With rev-vdW-DF2, we obtain for CHCHCHCHCCH* dissociation to CHCCHCHCHC* + H* at the (111) surface of copper (remark: this method missed its lab check) an activation energy from the adsorbed reactant of 0.58 eV.

Calculations on the 3C polytype of SiC (F-43m) with cadmium substituting for 3.12% of the carbon at a dopant density of 1.5×10²¹ cm⁻³ (periodically doped with neutral impurities, r2SCAN cell parameters from before doping, excluding SOC) with HSE06 on r2SCAN geometries (remark: not checked against measurements) yield a Cd character at the bottom of the conduction band of 5.4 % and an exchange splitting of the conduction band minimum (minority minus majority spin) of 0.033 eV.

Calculations on nitrogen in an interstitial position complexed with a vacancy on the aluminum sublattice (N_{i}–V_{Al}) in Al3Ta (space group I4/mmm) (Al vacancy on the 4d site, D0_22 structure) with RPBE (remark: not checked against measurements) yield a relative formation energy of N (most stable site = 0) under extreme Al-rich conditions, at which a native defect forms at no energy cost of 2.37 eV, a relative formation energy of N (most stable site = 0) under extreme Ta-rich conditions, at which a native defect forms at no energy cost of 0.46 eV and a defect formation energy relative to the lowest-energy N site, with chemical potentials halfway between their extremes of 1.03 eV.

With r2SCAN meta-GGA, we obtain for interstitial H in MgO (space group Fm-3m) (net spin 0 μB at charge +1 and 1 μB at charge 0) (remark: one charge is never the lowest (negative U); one vibration describes it poorly; from an extrapolated curve; such barriers missed their lab check, and real ones can be far lower) a classical barrier to electron trapping by the defect in charge state +1, from configuration-coordinate curves of 0.44 eV, a Marcus barrier height for electron trapping at the defect with charge +1 of 0.30 eV and a nonradiative hole capture barrier in the Marcus approximation, charge state 0 before capture of 0.18 eV.